Computed values

Task: estimate the LDA result for the (11-20) surface of Sc4SnC2Se (space group P-6m2) (8.5 Å film) (remark: doubtful: it includes the strain energy of another functional's geometry).
Answer: surface energy 1.7 J/m²

Q: What does SevenNet-l3i5 (machine-learned potential) give for a (100)-oriented tetragonal molybdenum digermanide surface (t_film = 9.9 Å)?
A: The surface energy is 1.4 J/m².

Q: What does GGA-PBEsol give for a (10-10)-oriented intermetallic Sc2PdGa3 surface (space group P6_3/mmc, No. 194) (t_film = 13.7 Å)?
A: The surface energy is 1.3 J/m².

Q: What does GGA-PBEsol give for a (010) slab of niobium vanadium selenide (Nb2VSe4) (space group C2/m, No. 12) (t_film = 3.4 Å) (remark: not the ground state)?
A: The surface energy is 0.8 J/m².